Computed values

Crystal, Space group, Method, "Speed of sound (longitudinal, polycrystalline) [km/s]", Polycrystalline shear wave velocity [km/s], Debye temperature from elastic constants [K]
Mg3Mo2Rh6W, Cmmm, PBEsol, 5.533, 3.136, 425.1